According to r²SCAN, NaV(NH3)O3 [P63] has an energy above the convex hull of 9 meV atom⁻¹, a cohesive energy (E_coh) of 4.43 eV/atom and a density ρ of 2.41 g/cm3.
According to r2SCAN+rVV10, BaGeSe2 [C2/c] has a mean Ba Bader volume of 28.4 Å3, a mean Ge Bader volume of 24.3 Å3 and a mean Se Bader volume of 37.3 Å3.
According to r²SCAN, Sc5MgIn3 [P63/mcm] has a magnetic moment per atom of 0.00 μB per atom.
At the r2SCAN+U level, RbCeSn2Br8 [P-1] shows a Rb 4p electron count per atom (filled states) of 6.0, a centroid of the occupied Rb 4p PDOS (E_VBM = 0) of -10.04 eV, a Ce 5d electron count per atom (filled states) of 1.6, a Ce 4f electron count per atom (filled states) of 1.2, a centroid of the occupied Ce 4f PDOS (E_VBM = 0) of -0.11 eV and a Sn 5s electron count per atom (filled states) of 1.9.